Calculated properties

Compound & Symmetry & System & Functional & Remark & Result \\
\hline
HgBr$_{2}$ & P4$_{2}$/nmc & -3% biaxial strain in the (001) plane, other dimensions held & PET-MAD-S 1.6+D3(BJ) (machine-learned potential) & - & energy relative to the unstrained cell 7.432 meV/atom; mean in-plane stress, positive in tension -1.310 GPa \\
MoWS$_{2}$Se$_{2}$ & P$\bar{6}$m2 & -0.5% biaxial strain in the (0001) plane & GFN1-xTB (tight binding) & doubtful: it relaxed to a cell whose proportions differ from the given one's by over 8% & energy relative to the unstrained cell 0.573 meV/atom; mean in-plane stress, positive in tension -0.995 GPa \\
BiZnBa$_{2}$Sb & Ima2 & -1.2% biaxial strain in the (100) plane & GGA-PBE & - & energy relative to the unstrained cell 2.574 meV/atom; mean in-plane stress, positive in tension -0.899 GPa \\
WTe$_{2}$ & - & sheet, -1.6% uniaxial strain in its plane, at right angles to a shortest lattice vector & PET-OMat-S (machine-learned potential) & - & energy relative to the unstrained cell 2.153 meV/atom; uniaxial stress, positive in tension -1.249 N/m \\
SnSi$_{7}$ & Pm & -0.75% biaxial strain in the (100) plane & HSE03 & doubtful: it includes the strain energy of another functional's geometry & energy relative to the unstrained cell -0.719 meV/atom \\
MnS & R$\bar{3}$m & +1.6% biaxial strain in the (0001) plane, other dimensions held & SevenNet-0 (machine-learned potential) & - & energy relative to the unstrained cell 3.588 meV/atom; mean in-plane stress, positive in tension 2.074 GPa \\
MgZnCd2O4 & Cmc21 & -2.4% biaxial strain in the (010) plane & CHGNet 0.3.0 (machine-learned potential) & - & energy relative to the unstrained cell 5.413 meV/atom; mean in-plane stress, positive in tension -2.347 GPa \\
cubic perovskite cesium cadmium fluoride & Pm3̄m, no. 221 & +1% biaxial strain in the (001) plane & r²SCAN & - & energy relative to the unstrained cell 1.087 meV/atom; mean in-plane stress, positive in tension 1.276 GPa \\
NbTaO$_{5}$ & P2$_{1}$/m & +3.6% biaxial strain in the (001) plane & GGA-PBEsol & - & energy relative to the unstrained cell 50.03 meV/atom; mean in-plane stress, positive in tension 15.59 GPa \\
Mn3Fe8Co & R32 & -0.75% uniaxial strain along [1-100] & PET-OMat-S (machine-learned potential) & - & energy relative to the unstrained cell 0.649 meV/atom; uniaxial stress, positive in tension -2.627 GPa \\
niggliite (SnPt) & - & +2% uniaxial strain along [11-20] & WC & doubtful: it includes the strain energy of another functional's geometry & energy relative to the unstrained cell 3.829 meV/atom \\
TiZrBa$_{2}$O$_{6}$ & P4/mmm & +2.4% biaxial strain in the (001) plane & GGA-PBE & - & energy relative to the unstrained cell 15.06 meV/atom; mean in-plane stress, positive in tension 6.826 GPa \\